Calculated properties

r2SCAN+rVV10 gives glassy 42.2In$_2$O$_3$-32.6ZnO-19.3SnO$_2$-5.9Ga$_2$O$_3$ (mol%) (remark: a learned potential made the glass) an ε$_∞$ of 4.39 and a static dielectric constant κ of 15.2.

r2SCAN+rVV10 predicts that glassy Ge$_{38}$Se$_{54}$S$_8$ (remark: a learned potential made the glass) has an ε$_∞$ of 7.24 and a static dielectric constant κ of 11.7.

r2SCAN+rVV10 gives glassy 60Al$_2$O$_3$-24HfO$_2$-16SrO (mol%) (remark: a learned potential made the glass) an ε$_∞$ of 3.03 and a static dielectric constant κ of 10.2.

r2SCAN+rVV10 gives glassy Ge$_5$S$_{81}$Te$_{14}$ (remark: a learned potential made the glass) an ε$_∞$ of 6.49 and a static dielectric constant κ of 10.1.

r2SCAN+rVV10 predicts that glassy Al$_{0.55}$La$_{0.23}$Mg$_{0.22}$O$_{1.249}$N$_{0.094}$ (remark: a learned potential made the glass) has an ε$_∞$ of 3.30 and a static dielectric constant κ of 13.6.

r2SCAN+rVV10 gives amorphous Sb45Ag5Se50 (remark: a learned potential made the glass) an ε$_∞$ of 13.6 and a static dielectric constant κ of 32.5.

r2SCAN+rVV10 gives amorphous Hf75Sr19Al6 oxynitride with 28% N (remark: a learned potential made the glass) an ε$_∞$ of 4.67 and a static dielectric constant κ of 19.4.

r2SCAN+rVV10 gives amorphous Hf85Mg10La5 oxide (remark: a learned potential made the glass) an ε$_∞$ of 4.29 and a static dielectric constant κ of 20.8.

r2SCAN+rVV10 gives glassy Al$_{0.76}$Hf$_{0.17}$Si$_{0.07}$O$_{1.433}$N$_{0.125}$ (remark: a learned potential made the glass) an ε$_∞$ of 3.23 and a static dielectric constant κ of 11.0.